We ran a hydrogen-like model (on r2SCAN+rVV10's band mass) on antimony replacing silicon (SbSi) in Cd2SnSiAs4 in #82 (remark: a hydrogen-like estimate) and found that its defect's donor level, below the conduction-band bottom is 0.00 eV and its defect's deepest level, from the nearer band edge is 0.00 eV. When Cu on Ti's site in Sr2Ti3O8 in C2/m is calculated with r2SCAN, against HSE06's band edges, the defect's donor level, below the conduction-band bottom is 3.21 eV, the defect's acceptor level, above the valence-band top is 1.55 eV and the defect's deepest level, from the nearer band edge is 1.82 eV. When tungsten replacing tantalum (WTa) in M'-YTaO4 is calculated with r2SCAN, against HSE06's band edges, the defect's donor level, below the conduction-band bottom is 1.83 eV, the defect's acceptor level, above the valence-band top is 4.72 eV, the defect's deepest level, from the nearer band edge is 1.83 eV, the peak of the defect's emission is 2.99 eV and the defect's classical barrier to capture is 2.63 eV. When iridium replacing copper (IrCu) in Cu3In2GaSe6 in #5 is calculated with r2SCAN, against HSE06's band edges, the defect's donor level, below the conduction-band bottom is 0.21 eV, the defect's deepest level, from the nearer band edge is 0.21 eV, the peak of the defect's emission is 0.47 eV and the defect's classical barrier to capture is 0.21 eV. We ran r2SCAN+rVV10, against HSE06's band edges on tungsten replacing ruthenium (WRu) in cubic RuO4 and found that its defect's donor level, below the conduction-band bottom is 0.99 eV, its defect's acceptor level, above the valence-band top is 3.39 eV and its defect's deepest level, from the nearer band edge is 0.99 eV. We ran r2SCAN, against HSE06's band edges on a phosphorus interstitial (P_i) in zinc-blende CdSe in #216 and found that its defect's donor level, below the conduction-band bottom is 0.36 eV, its defect's acceptor level, above the valence-band top is 1.39 eV and its defect's deepest level, from the nearer band edge is 0.44 eV. We ran r2SCAN, against HSE06's band edges on interstitial H in orthorhombic LaYO3 in Pnma and found that its defect's donor level, below the conduction-band bottom is 2.63 eV, its defect's acceptor level, above the valence-band top is 3.68 eV, its defect's deepest level, from the nearer band edge is 2.63 eV and its formation energy of interstitial H⁺ at the valence-band top, from H2 gas is -1.97 eV. When germanium replacing selenium (GeSe) in Mg2TeSe in #160 is calculated with r2SCAN+rVV10, against HSE06's band edges, the defect's donor level, below the conduction-band bottom is 1.83 eV, the defect's acceptor level, above the valence-band top is 1.25 eV, the defect's deepest level, from the nearer band edge is 1.25 eV, the peak of the defect's emission is 0.24 eV and the defect's classical barrier to capture is 0.01 eV. When C on N's site in PNF2 in Cmc21 is calculated with r2SCAN+rVV10, against HSE06's band edges, the defect's donor level, below the conduction-band bottom is 6.94 eV, the defect's acceptor level, above the valence-band top is 3.53 eV, the defect's deepest level, from the nearer band edge is 3.53 eV, the peak of the defect's emission is 2.95 eV and the defect's classical barrier to capture is 1.84 eV. When chromium replacing zinc (CrZn) in Zn3TeS2 in #9 is calculated with r2SCAN, against HSE06's band edges, the defect's donor level, below the conduction-band bottom is 1.91 eV, the defect's acceptor level, above the valence-band top is 1.82 eV and the defect's deepest level, from the nearer band edge is 0.76 eV. We ran r2SCAN, against HSE06's band edges on interstitial Cu in Y2MoO6 in C2/c and found that its defect's donor level, below the conduction-band bottom is 0.74 eV, its defect's acceptor level, above the valence-band top is 3.22 eV and its defect's deepest level, from the nearer band edge is 1.65 eV. When a Mn dopant on an Y site in Y2Ba2O5 in C2/m, no. 12 is calculated with r2SCAN, against HSE06's band edges, the defect's donor level, below the conduction-band bottom is 2.60 eV, the defect's acceptor level, above the valence-band top is 2.47 eV and the defect's deepest level, from the nearer band edge is 1.88 eV. We ran r2SCAN, against HSE06's band edges on thallium replacing strontium (TlSr) in Sr2HfO4 in #138 and found that its defect's donor level, below the conduction-band bottom is 3.39 eV, its defect's acceptor level, above the valence-band top is 2.02 eV, its defect's deepest level, from the nearer band edge is 2.02 eV, its peak of the defect's emission is 2.29 eV and its defect's classical barrier to capture is 1.07 eV. We ran r2SCAN, against HSE06's band edges on rhodium replacing titanium (RhTi) in LiNbO3-type ZnTiO3 in #161 and found that its defect's donor level, below the conduction-band bottom is 3.10 eV, its defect's acceptor level, above the valence-band top is 1.94 eV and its defect's deepest level, from the nearer band edge is 1.94 eV. When gold replacing gallium (AuGa) in beta-Ga2O3 in #12 is calculated with r2SCAN, against HSE06's band edges, the defect's donor level, below the conduction-band bottom is 1.93 eV, the defect's acceptor level, above the valence-band top is 3.26 eV and the defect's deepest level, from the nearer band edge is 1.93 eV. We ran r2SCAN, against HSE06's band edges on a nitrogen interstitial (N_i) in Zr3SnO8 in #215 and found that its defect's donor level, below the conduction-band bottom is 3.62 eV, its defect's acceptor level, above the valence-band top is 2.36 eV and its defect's deepest level, from the nearer band edge is 2.36 eV. We ran r2SCAN, against HSE06's band edges on phosphorus replacing molybdenum (PMo) in orthorhombic Y2Mo3O12 in #60 and found that its defect's donor level, below the conduction-band bottom is 4.75 eV. When a chlorine interstitial (Cl_i) in wurtz-stannite Cu2CdSiS4 is calculated with r2SCAN, against HSE06's band edges, the defect's donor level, below the conduction-band bottom is 1.42 eV, the defect's acceptor level, above the valence-band top is 0.91 eV and the defect's deepest level, from the nearer band edge is 0.91 eV. We ran a hydrogen-like model (on r2SCAN+rVV10's band mass) on a lithium interstitial (Li_i) in Ag2HgGeTeSe3 in #8 (remark: a hydrogen-like estimate) and found that its defect's donor level, below the conduction-band bottom is 0.01 eV and its defect's deepest level, from the nearer band edge is 0.01 eV. We ran r2SCAN, against HSE06's band edges on interstitial O in InGa3O6 in P-1 and found that its defect's donor level, below the conduction-band bottom is 2.18 eV, its defect's acceptor level, above the valence-band top is 2.63 eV and its defect's deepest level, from the nearer band edge is 1.58 eV. When vanadium replacing silicon in SiO2 in #72 is calculated with r2SCAN, against HSE06's band edges, the defect's donor level, below the conduction-band bottom is 4.40 eV, the defect's acceptor level, above the valence-band top is 5.28 eV, the defect's deepest level, from the nearer band edge is 3.22 eV, the peak of the defect's emission is 3.30 eV and the defect's classical barrier to capture is 2.46 eV. We ran r2SCAN, against HSE06's band edges on silicon replacing vanadium (Si_V) in thortveitite-type Zn2V2O7 and found that its defect's donor level, below the conduction-band bottom is 2.89 eV, its defect's deepest level, from the nearer band edge is 0.73 eV, its defect's acceptor level, above the valence-band top is 0.73 eV, its defect's classical barrier to capture is 0.67 eV and its peak energy of the acceptor's emission is 1.74 eV. When a zinc interstitial (Zn_i) in Bi3AsTe6 in #160 is calculated with r2SCAN+rVV10, against HSE06's band edges, the defect's donor level, below the conduction-band bottom is 0.23 eV and the defect's deepest level, from the nearer band edge is 0.23 eV. When manganese replacing selenium (MnSe) in TeSeO4 in #46 is calculated with r2SCAN, against HSE06's band edges, the defect's donor level, below the conduction-band bottom is 2.70 eV and the defect's acceptor level, above the valence-band top is 1.79 eV. When a hydrogen interstitial (H_i) in chalcopyrite CuInSe2 in #122 is calculated with a hydrogen-like model (on r2SCAN's band mass) (remark: a hydrogen-like estimate), the defect's donor level, below the conduction-band bottom is 0.00 eV and the defect's deepest level, from the nearer band edge is 0.00 eV. We ran r2SCAN, against HSE06's band edges on interstitial Zn in LuAlO3 in Pnma and found that its defect's donor level, below the conduction-band bottom is 2.71 eV, its defect's acceptor level, above the valence-band top is 6.51 eV and its defect's deepest level, from the nearer band edge is 2.71 eV. When Fe on Bi's site in Bi24V2O41 in P222 is calculated with r2SCAN, against HSE06's band edges, the defect's donor level, below the conduction-band bottom is 2.10 eV, the defect's acceptor level, above the valence-band top is 2.23 eV and the defect's deepest level, from the nearer band edge is 0.70 eV. We ran r2SCAN+rVV10, against HSE06's band edges on a cobalt interstitial (Co_i) in MgCd2Te3 in #9 and found that its defect's donor level, below the conduction-band bottom is 0.14 eV and its defect's deepest level, from the nearer band edge is 0.55 eV. We ran r2SCAN+rVV10, against HSE06's band edges on a carbon interstitial (C_i) in In2AlSb3 in #119 and found that its defect's donor level, below the conduction-band bottom is 0.54 eV, its defect's acceptor level, above the valence-band top is 0.40 eV and its defect's deepest level, from the nearer band edge is 0.40 eV. We ran r2SCAN, against HSE06's band edges on interstitial H in Sr4Ti3O10 in I4/mmm and found that its defect's donor level, below the conduction-band bottom is 0.20 eV, its defect's deepest level, from the nearer band edge is 0.20 eV, its defect's acceptor level, above the valence-band top is 3.16 eV and its formation energy of interstitial H⁺ at the valence-band top is -1.44 eV. We ran r2SCAN, against HSE06's band edges on interstitial H in Zn2Si2AsP3 in C2 and found that its defect's donor level, below the conduction-band bottom is 0.73 eV, its defect's acceptor level, above the valence-band top is 1.17 eV, its defect's deepest level, from the nearer band edge is 0.73 eV and its formation energy of interstitial H⁺ at the valence-band top, from H2 gas is 0.79 eV. When an arsenic interstitial (As_i) in Ga2SnO4 in #40 is calculated with r2SCAN, against HSE06's band edges, the defect's donor level, below the conduction-band bottom is 1.90 eV, the defect's acceptor level, above the valence-band top is 2.26 eV and the defect's deepest level, from the nearer band edge is 1.90 eV.